In experiments on unstrained ZnS0.5Te0.5 (alloy), the band gap is 2.36 eV. We ran PBE+D3 on Zn2STe (R3m) (-0.8% biaxial strain in the (0001) plane) and found that its theoretical VBM–CBM gap is 0.23 eV.

We ran DFT (PBEsol) on Ba2LaRuO6 (R-3) and found that its theoretical VBM–CBM gap is 0.15 eV.